Relaxed structures from a DFT study of SiH2I adsorbed on Si-terminated Mo3Si(110) precovered with 3.0 CO per nm²

They can include metastable forms and reference structures, such as a clean host or a free molecule. Learned potentials proposed many of the starting structures, and made any amorphous part.

A slab (C4H2IMo48O4Si25), relaxed in rev-vdW-DF2 with the first 32 atoms held:
84
Lattice="11.9807 0 0 -3.9936 11.2955 0 0 0 22.5" pbc="T T F"
Si 5.99 0 6
Si 9.984 1.412 6
Si 1.997 2.824 6
Si 5.99 4.236 6
Si -1.997 5.648 6
Si 1.997 7.06 6
Si 5.99 8.472 6
Si -1.997 9.884 6
Mo 0.499 0.706 6.865
Mo 3.494 0.706 6.865
Mo -0.499 3.53 6.865
Mo 8.486 3.53 6.865
Mo 4.493 6.354 6.865
Mo 7.488 6.354 6.865
Mo 0.499 9.178 6.865
Mo 3.494 9.178 6.865
Mo 7.987 0.706 7.729
Mo 5.99 2.118 7.729
Mo 3.994 3.53 7.729
Mo 1.997 4.942 7.729
Mo 0 6.354 7.729
Mo -1.997 7.766 7.729
Mo 7.987 9.178 7.729
Mo 5.99 10.589 7.729
Mo 1.498 2.118 8.594
Mo 10.483 2.118 8.594
Mo 6.489 4.942 8.594
Mo 9.485 4.942 8.594
Mo 2.496 7.766 8.594
Mo 5.491 7.766 8.594
Mo -1.498 10.589 8.594
Mo 1.498 10.589 8.594
Si 11.978 0.002 9.43
Si 3.989 1.412 9.432
Si 7.986 2.824 9.439
Si -0.006 4.245 9.428
Si 4.002 5.652 9.435
Si 7.986 7.059 9.441
Si 0.001 8.471 9.427
Si 3.998 9.879 9.431
Mo 9.44 0.626 10.328
Mo 6.569 0.78 10.307
Mo 5.438 3.453 10.325
Mo 2.52 3.636 10.304
Mo 1.475 6.261 10.317
Mo -1.445 6.435 10.324
Mo -2.587 9.124 10.315
Mo 6.547 9.248 10.318
Mo 1.997 0.719 11.147
Mo 0.012 2.137 11.131
Mo 9.975 3.531 11.145
Mo 2.005 9.179 11.137
Mo -0.011 10.584 11.121
Mo 7.979 4.929 11.166
Mo 5.995 6.352 11.163
Mo 4.007 7.773 11.165
Mo -0.416 7.884 12.038
Mo 4.428 2.007 12.053
Mo 4.374 10.5 12.173
Mo 7.586 10.736 12.237
Mo 7.545 2.164 12.263
Mo 0.401 4.828 12.264
Mo 3.608 5.061 12.254
Mo 8.396 7.634 12.273
Si 5.938 0.006 12.681
Si 9.995 1.394 12.661
Si 2.064 2.902 12.661
Si 5.968 4.145 12.703
Si -1.968 5.695 12.676
Si 1.934 6.994 12.673
Si 6.032 8.572 12.693
Si -2.033 9.797 12.669
H 7.464 2.031 14.109
Si 8.107 0.493 14.288
C 0.385 4.913 14.289
C 3.639 4.998 14.282
C 8.459 7.658 14.298
C 7.592 10.751 14.263
O 0.373 4.93 15.444
O 3.66 4.991 15.437
O 7.619 10.775 15.418
H 8.934 0.782 15.502
O 8.475 7.65 15.454
I 1.807 11.104 15.541

A slab (C4H2IMo48O4Si25), relaxed in rev-vdW-DF2 with the first 32 atoms held:
84
Lattice="11.9807 0 0 -3.9936 11.2955 0 0 0 22.5" pbc="T T F"
Si 5.99 0 6
Si 9.984 1.412 6
Si 1.997 2.824 6
Si 5.99 4.236 6
Si -1.997 5.648 6
Si 1.997 7.06 6
Si 5.99 8.472 6
Si -1.997 9.884 6
Mo 0.499 0.706 6.865
Mo 3.494 0.706 6.865
Mo -0.499 3.53 6.865
Mo 8.486 3.53 6.865
Mo 4.493 6.354 6.865
Mo 7.488 6.354 6.865
Mo 0.499 9.178 6.865
Mo 3.494 9.178 6.865
Mo 7.987 0.706 7.729
Mo 5.99 2.118 7.729
Mo 3.994 3.53 7.729
Mo 1.997 4.942 7.729
Mo 0 6.354 7.729
Mo -1.997 7.766 7.729
Mo 7.987 9.178 7.729
Mo 5.99 10.589 7.729
Mo 1.498 2.118 8.594
Mo 10.483 2.118 8.594
Mo 6.489 4.942 8.594
Mo 9.485 4.942 8.594
Mo 2.496 7.766 8.594
Mo 5.491 7.766 8.594
Mo -1.498 10.589 8.594
Mo 1.498 10.589 8.594
Si 0.002 0.002 9.43
Si 3.996 1.422 9.438
Si 7.981 2.83 9.417
Si 0.002 4.242 9.432
Si 3.995 5.652 9.445
Si 7.991 7.056 9.436
Si 0.005 8.464 9.424
Si 3.998 9.892 9.43
Mo 6.54 0.805 10.317
Mo 5.421 3.458 10.334
Mo 2.546 3.614 10.317
Mo 1.448 6.284 10.324
Mo -1.439 6.419 10.317
Mo -2.518 9.07 10.312
Mo 6.555 9.248 10.317
Mo 9.406 0.64 10.358
Mo 2.001 0.7 11.14
Mo 0.013 2.128 11.123
Mo 9.971 3.528 11.122
Mo 5.996 6.362 11.15
Mo 2.008 9.186 11.143
Mo -0.001 10.585 11.105
Mo 7.981 4.941 11.16
Mo 4.011 7.78 11.17
Mo 7.581 10.683 12.042
Mo 4.36 1.942 12.154
Mo 7.578 2.252 12.183
Mo 0.391 4.799 12.244
Mo -0.386 7.909 12.236
Mo 4.365 10.489 12.188
Mo 3.601 5.064 12.282
Mo 8.384 7.638 12.27
Si 5.979 -0.001 12.681
Si 10.08 1.425 12.711
Si 2.05 2.902 12.66
Si 5.951 4.165 12.685
Si -1.954 5.715 12.661
Si 1.96 6.984 12.668
Si 6.017 8.56 12.704
Si -2.053 9.812 12.665
H 7.454 2.101 14.016
Si 8.387 0.7 14.149
C 0.391 4.809 14.268
C 3.637 4.896 14.297
C 8.332 7.783 14.29
C -0.396 7.947 14.26
I 4.641 0.966 14.887
O 0.379 4.793 15.424
O 3.656 4.816 15.45
O 8.302 7.83 15.444
O -0.391 7.983 15.415
H 8.514 0.797 15.633

A slab (C4H2IMo48O4Si25), relaxed in rev-vdW-DF2 with the first 32 atoms held:
84
Lattice="11.9807 0 0 -3.9936 11.2955 0 0 0 22.5" pbc="T T F"
Si 5.99 0 6
Si 9.984 1.412 6
Si 1.997 2.824 6
Si 5.99 4.236 6
Si -1.997 5.648 6
Si 1.997 7.06 6
Si 5.99 8.472 6
Si -1.997 9.884 6
Mo 0.499 0.706 6.865
Mo 3.494 0.706 6.865
Mo -0.499 3.53 6.865
Mo 8.486 3.53 6.865
Mo 4.493 6.354 6.865
Mo 7.488 6.354 6.865
Mo 0.499 9.178 6.865
Mo 3.494 9.178 6.865
Mo 7.987 0.706 7.729
Mo 5.99 2.118 7.729
Mo 3.994 3.53 7.729
Mo 1.997 4.942 7.729
Mo 0 6.354 7.729
Mo -1.997 7.766 7.729
Mo 7.987 9.178 7.729
Mo 5.99 10.589 7.729
Mo 1.498 2.118 8.594
Mo 10.483 2.118 8.594
Mo 6.489 4.942 8.594
Mo 9.485 4.942 8.594
Mo 2.496 7.766 8.594
Mo 5.491 7.766 8.594
Mo -1.498 10.589 8.594
Mo 1.498 10.589 8.594
Si 3.986 1.417 9.436
Si 7.988 2.831 9.429
Si -0.002 4.228 9.435
Si 3.995 5.661 9.45
Si 7.983 7.047 9.428
Si 0.004 8.469 9.439
Si 3.986 9.882 9.421
Si 7.985 11.274 9.436
Mo 9.449 0.606 10.312
Mo 6.513 0.814 10.31
Mo 5.387 3.482 10.303
Mo 2.531 3.597 10.299
Mo 1.455 6.27 10.315
Mo -1.409 6.403 10.31
Mo -2.532 9.088 10.327
Mo 6.547 9.244 10.334
Mo 7.988 4.933 11.137
Mo 3.979 7.8 11.115
Mo 1.99 0.701 11.158
Mo -0.006 2.094 11.151
Mo 9.985 3.509 11.154
Mo 5.997 6.359 11.15
Mo 1.989 9.207 11.155
Mo -0.001 10.605 11.154
Mo 8.433 7.645 12.037
Mo 7.561 2.197 12.06
Mo 4.421 10.531 12.064
Mo 3.603 5.108 12.218
Mo 4.406 2.021 12.284
Mo 0.421 4.797 12.251
Mo -0.429 7.893 12.275
Mo 7.595 10.71 12.299
Si 6.037 0.073 12.691
Si 9.934 1.349 12.688
Si 2.049 2.889 12.665
Si 5.978 4.124 12.666
Si -1.95 5.711 12.661
Si 1.922 7.006 12.651
Si 6.049 8.583 12.701
Si -2.023 9.839 12.686
Si 4.761 6.646 13.76
H 3.62 5.129 13.989
C 4.476 2.113 14.307
C 0.512 4.795 14.273
C -0.555 7.863 14.297
C 7.54 10.648 14.325
H 4.069 7.544 14.736
O 0.55 4.792 15.428
I 6.52 5.667 15.398
O 4.508 2.165 15.461
O -0.602 7.856 15.451
O 7.52 10.632 15.48

A slab (C4H2IMo48O4Si25), relaxed in rev-vdW-DF2 with the first 32 atoms held:
84
Lattice="11.9807 0 0 -3.9936 11.2955 0 0 0 22.5" pbc="T T F"
Si 5.99 0 6
Si 9.984 1.412 6
Si 1.997 2.824 6
Si 5.99 4.236 6
Si -1.997 5.648 6
Si 1.997 7.06 6
Si 5.99 8.472 6
Si -1.997 9.884 6
Mo 0.499 0.706 6.865
Mo 3.494 0.706 6.865
Mo -0.499 3.53 6.865
Mo 8.486 3.53 6.865
Mo 4.493 6.354 6.865
Mo 7.488 6.354 6.865
Mo 0.499 9.178 6.865
Mo 3.494 9.178 6.865
Mo 7.987 0.706 7.729
Mo 5.99 2.118 7.729
Mo 3.994 3.53 7.729
Mo 1.997 4.942 7.729
Mo 0 6.354 7.729
Mo -1.997 7.766 7.729
Mo 7.987 9.178 7.729
Mo 5.99 10.589 7.729
Mo 1.498 2.118 8.594
Mo 10.483 2.118 8.594
Mo 6.489 4.942 8.594
Mo 9.485 4.942 8.594
Mo 2.496 7.766 8.594
Mo 5.491 7.766 8.594
Mo -1.498 10.589 8.594
Mo 1.498 10.589 8.594
Si 11.968 0.005 9.439
Si 3.998 1.408 9.43
Si 7.993 2.83 9.445
Si -0.001 4.224 9.435
Si 4 5.637 9.429
Si 7.975 7.066 9.419
Si 0.004 8.475 9.427
Si 3.991 9.887 9.44
Mo 9.428 0.639 10.324
Mo 6.542 0.783 10.314
Mo 5.452 3.457 10.321
Mo 2.588 3.579 10.312
Mo 1.466 6.245 10.314
Mo -1.457 6.458 10.311
Mo -2.587 9.12 10.312
Mo 6.523 9.279 10.329
Mo 1.982 0.694 11.135
Mo 6.001 6.369 11.141
Mo 3.979 7.75 11.129
Mo 0.001 10.581 11.128
Mo 0.002 2.113 11.172
Mo 9.995 3.551 11.156
Mo 8.008 4.974 11.155
Mo 1.989 9.157 11.15
Mo 0.431 4.858 12.079
Mo -0.439 7.833 12.092
Mo 4.396 1.966 12.235
Mo 7.599 2.27 12.243
Mo 8.373 7.696 12.171
Mo 3.592 5.07 12.262
Mo 4.392 10.451 12.258
Mo 7.567 10.65 12.264
Si 6.031 0.058 12.649
Si 9.947 1.323 12.68
Si 2.039 2.903 12.664
Si 5.95 4.182 12.661
Si -1.954 5.734 12.703
Si 1.942 6.997 12.689
Si 5.94 8.465 12.701
Si -1.965 9.84 12.658
H 7.504 10.441 14.136
C 4.374 1.961 14.26
C 7.592 2.347 14.266
C 3.468 5.069 14.285
Si 8.188 8.922 14.322
C 4.363 10.599 14.27
O 4.352 1.94 15.415
O 7.604 2.413 15.419
O 3.414 5.073 15.439
H -2.85 9.272 15.431
O 4.321 10.686 15.421
I 6.241 7.84 15.7

A slab (C4H2IMo48O4Si25), relaxed in rev-vdW-DF2 with the first 32 atoms held:
84
Lattice="11.9807 0 0 -3.9936 11.2955 0 0 0 22.5" pbc="T T F"
Si 5.99 0 6
Si 9.984 1.412 6
Si 1.997 2.824 6
Si 5.99 4.236 6
Si -1.997 5.648 6
Si 1.997 7.06 6
Si 5.99 8.472 6
Si -1.997 9.884 6
Mo 0.499 0.706 6.865
Mo 3.494 0.706 6.865
Mo -0.499 3.53 6.865
Mo 8.486 3.53 6.865
Mo 4.493 6.354 6.865
Mo 7.488 6.354 6.865
Mo 0.499 9.178 6.865
Mo 3.494 9.178 6.865
Mo 7.987 0.706 7.729
Mo 5.99 2.118 7.729
Mo 3.994 3.53 7.729
Mo 1.997 4.942 7.729
Mo 0 6.354 7.729
Mo -1.997 7.766 7.729
Mo 7.987 9.178 7.729
Mo 5.99 10.589 7.729
Mo 1.498 2.118 8.594
Mo 10.483 2.118 8.594
Mo 6.489 4.942 8.594
Mo 9.485 4.942 8.594
Mo 2.496 7.766 8.594
Mo 5.491 7.766 8.594
Mo -1.498 10.589 8.594
Mo 1.498 10.589 8.594
Si 3.989 1.407 9.425
Si 7.984 2.825 9.443
Si -0.004 4.226 9.434
Si 3.994 5.643 9.44
Si 7.985 7.057 9.427
Si -0.002 8.467 9.438
Si 3.986 9.885 9.429
Si -3.992 11.293 9.436
Mo 9.423 0.636 10.319
Mo 6.508 0.814 10.313
Mo 5.443 3.464 10.321
Mo 2.588 3.58 10.313
Mo 1.442 6.27 10.316
Mo -1.471 6.451 10.316
Mo -2.544 9.084 10.327
Mo 6.571 9.245 10.297
Mo 1.984 0.689 11.149
Mo 9.98 3.525 11.15
Mo 6 6.365 11.149
Mo 3.995 7.762 11.134
Mo 1.99 9.181 11.146
Mo -0.007 10.581 11.141
Mo -0.002 2.106 11.152
Mo 7.992 4.949 11.162
Mo 0.422 4.823 12.041
Mo 4.406 10.478 12.041
Mo 4.389 1.969 12.227
Mo 8.38 7.628 12.188
Mo 7.57 10.693 12.232
Mo 7.593 2.241 12.271
Mo 3.58 5.074 12.271
Mo -0.403 7.892 12.279
Si 5.997 8.565 12.642
Si 6.055 0.061 12.667
Si 9.959 1.324 12.701
Si 2.032 2.904 12.668
Si 5.944 4.17 12.671
Si -1.917 5.715 12.673
Si 1.964 7.011 12.664
Si -2.04 9.828 12.677
C 4.364 1.925 14.251
C 7.625 2.11 14.293
C 3.476 5.052 14.295
C -0.371 7.779 14.301
Si 7.51 10.355 14.733
I 8.005 7.748 15.099
O 4.337 1.882 15.406
O 7.644 2.069 15.448
O 3.441 5.054 15.449
O -0.329 7.743 15.455
H 6.258 10.422 15.558
H -3.381 10.877 15.63

A slab (C4H2IMo48O4Si25), relaxed in rev-vdW-DF2 with the first 32 atoms held:
84
Lattice="11.9807 0 0 -3.9936 11.2955 0 0 0 22.5" pbc="T T F"
Si 5.99 0 6
Si 9.984 1.412 6
Si 1.997 2.824 6
Si 5.99 4.236 6
Si -1.997 5.648 6
Si 1.997 7.06 6
Si 5.99 8.472 6
Si -1.997 9.884 6
Mo 0.499 0.706 6.865
Mo 3.494 0.706 6.865
Mo -0.499 3.53 6.865
Mo 8.486 3.53 6.865
Mo 4.493 6.354 6.865
Mo 7.488 6.354 6.865
Mo 0.499 9.178 6.865
Mo 3.494 9.178 6.865
Mo 7.987 0.706 7.729
Mo 5.99 2.118 7.729
Mo 3.994 3.53 7.729
Mo 1.997 4.942 7.729
Mo 0 6.354 7.729
Mo -1.997 7.766 7.729
Mo 7.987 9.178 7.729
Mo 5.99 10.589 7.729
Mo 1.498 2.118 8.594
Mo 10.483 2.118 8.594
Mo 6.489 4.942 8.594
Mo 9.485 4.942 8.594
Mo 2.496 7.766 8.594
Mo 5.491 7.766 8.594
Mo -1.498 10.589 8.594
Mo 1.498 10.589 8.594
Si 3.997 1.406 9.432
Si 7.982 2.828 9.436
Si -0.003 4.231 9.433
Si 3.993 5.65 9.437
Si 7.982 7.059 9.434
Si 0.006 8.467 9.431
Si 3.989 9.887 9.435
Si -3.988 11.294 9.428
Mo 9.401 0.64 10.297
Mo 6.532 0.804 10.328
Mo 5.439 3.457 10.32
Mo 2.59 3.584 10.311
Mo 1.442 6.273 10.321
Mo -1.474 6.446 10.314
Mo -2.521 9.072 10.311
Mo 6.548 9.251 10.322
Mo 1.999 0.692 11.145
Mo 0.001 2.117 11.131
Mo 9.968 3.522 11.145
Mo 2.006 9.184 11.15
Mo 0.001 10.576 11.14
Mo 7.977 4.941 11.161
Mo 5.986 6.36 11.155
Mo 4 7.774 11.154
Mo 0.412 4.819 12.034
Mo 7.576 10.702 12.037
Mo 4.394 1.959 12.242
Mo 7.593 2.26 12.2
Mo 4.413 10.492 12.238
Mo 3.569 5.071 12.274
Mo 8.374 7.643 12.259
Mo -0.4 7.88 12.265
Si 9.974 1.316 12.64
Si 6.037 0.039 12.669
Si 2.032 2.905 12.659
Si 5.923 4.16 12.671
Si -1.934 5.71 12.673
Si 1.966 7.015 12.672
Si 6.009 8.558 12.704
Si -2.058 9.807 12.672
C 4.334 1.927 14.264
C 3.464 5.044 14.297
C 8.332 7.726 14.285
C -0.392 7.803 14.29
Si 4.468 10.823 14.737
I 7.935 2.126 15.105
O 4.268 1.886 15.417
O 8.307 7.738 15.44
O -0.382 7.788 15.445
O 3.431 5.046 15.452
H 3.382 10.287 15.631
H 5.719 10.762 15.565

A slab (C4Mo48O4Si24), relaxed in rev-vdW-DF2 with the first 32 atoms held:
80
Lattice="11.9807 0 0 -3.9936 11.2955 0 0 0 22.5" pbc="T T F"
Si 5.99 0 6
Si 9.984 1.412 6
Si 1.997 2.824 6
Si 5.99 4.236 6
Si -1.997 5.648 6
Si 1.997 7.06 6
Si 5.99 8.472 6
Si -1.997 9.884 6
Mo 0.499 0.706 6.865
Mo 3.494 0.706 6.865
Mo -0.499 3.53 6.865
Mo 8.486 3.53 6.865
Mo 4.493 6.354 6.865
Mo 7.488 6.354 6.865
Mo 0.499 9.178 6.865
Mo 3.494 9.178 6.865
Mo 7.987 0.706 7.729
Mo 5.99 2.118 7.729
Mo 3.994 3.53 7.729
Mo 1.997 4.942 7.729
Mo 0 6.354 7.729
Mo -1.997 7.766 7.729
Mo 7.987 9.178 7.729
Mo 5.99 10.589 7.729
Mo 1.498 2.118 8.594
Mo 10.483 2.118 8.594
Mo 6.489 4.942 8.594
Mo 9.485 4.942 8.594
Mo 2.496 7.766 8.594
Mo 5.491 7.766 8.594
Mo -1.498 10.589 8.594
Mo 1.498 10.589 8.594
Si 0.004 0.003 9.43
Si 3.982 1.411 9.43
Si 7.992 2.83 9.435
Si -0.008 4.238 9.437
Si 3.995 5.652 9.43
Si 7.992 7.053 9.437
Si 0.004 8.477 9.439
Si 3.996 9.873 9.43
Mo 9.453 0.603 10.318
Mo 6.555 0.797 10.311
Mo 5.404 3.465 10.318
Mo 2.518 3.633 10.311
Mo 1.472 6.26 10.314
Mo -1.444 6.43 10.323
Mo -2.575 9.122 10.314
Mo 6.58 9.233 10.31
Mo 5.994 6.351 11.15
Mo 2.007 9.188 11.146
Mo 0.006 10.603 11.146
Mo 1.998 0.719 11.156
Mo -0.003 2.12 11.15
Mo 9.973 3.512 11.157
Mo 7.974 4.926 11.157
Mo 4.006 7.77 11.156
Mo -0.415 7.885 12.037
Mo 4.427 2.03 12.07
Mo 7.521 2.163 12.131
Mo 4.433 10.499 12.07
Mo 3.594 5.08 12.244
Mo 7.587 10.73 12.244
Mo 0.399 4.827 12.266
Mo 8.41 7.63 12.264
Si 6.036 0.065 12.683
Si 9.922 1.356 12.687
Si 2.059 2.905 12.671
Si 5.959 4.158 12.686
Si -1.969 5.686 12.672
Si 1.93 7.001 12.67
Si 6.045 8.558 12.67
Si -2.029 9.799 12.67
C 0.39 4.911 14.29
C 3.65 5.032 14.27
C 8.469 7.636 14.289
C 7.544 10.761 14.271
O 0.382 4.933 15.445
O 3.685 5.03 15.425
O 8.477 7.625 15.444
O 7.544 10.791 15.426
